DFT results

* Nb at the Σ7 (0001) twist grain boundary in hcp Ru, substituting on the most compressed Ru site, one solute atom per 1.33 nm²: r²SCAN (remark: this method missed its lab check) E_seg relative to a substitutional site in bulk Ru (negative if bound) -0.03 eV
* chlorine segregated at the Ru(0001)∥O-terminated α-quartz SiO₂(0001) coincidence interface, most stable interstitial configuration, interfacial area of 0.82 nm² per solute, 13:4 surface-cell matching, rotated 13.9°, strains of -0.9% and -0.9% applied to SiO₂: r²SCAN (remark: not checked against measurements; an idealized interface, with no sites tried inside the SiO2; may depend strongly on the coverage; an atom of the other material was displaced) E_seg relative to a substitutional site in bulk Ru (negative if bound) -3.91 eV
* Cr at the coincidence-site interface formed by Ru(0001) and WC-structure TaN(0001) with Ta termination, solute occupying the most compressed Ru site, one per 1.01 nm², surface cells matched 16:13, rotated by 13.9°, TaN strained 2.2% and 2.2%: r²SCAN (remark: not checked against measurements; an idealized interface, with no sites tried inside the TaN) E_seg relative to a substitutional site in bulk Ru (negative if bound) -0.07 eV
* Nb at the coincidence interface of Ru(0001) with Ti-terminated TiN(111), substituting on the most open Ru site, one solute atom per 1.01 nm², matched at 16:13 surface cells, rotated by 13.9°, TiN strained by 0.3% and 0.3%: r²SCAN (remark: not checked against measurements; an idealized interface, with no sites tried inside the TiN) E_seg relative to a substitutional site in bulk Ru (negative if bound) 0.29 eV
* Zr at the Ru(0001)/Si-terminated 3C-SiC(111) coincidence interface, solute in place of Ru, 1.2 Å away from the interface plane, areal density one solute per 0.76 nm², 4:3 cell matching, rotation angle 30°, SiC in-plane strains of 1.4% and 1.4%: r²SCAN (remark: not checked against measurements; an idealized interface, with no sites tried inside the SiC) E_seg relative to a substitutional site in bulk Ru (negative if bound) -0.14 eV
* Cl at the coincidence interface between Ru(0001) and β-Si₃N₄(0001), areal solute density 1/1.58 nm⁻², commensurate 25:3 surface cells, θ = 30°, ε(Si₃N₄) = 2.6%, 2.6%: RPBE (remark: not checked against measurements; an idealized interface, with no sites tried inside the Si3N4) minimum segregation energy over all sites, relative to a substitutional site in bulk Ru (negative if bound) -3.10 eV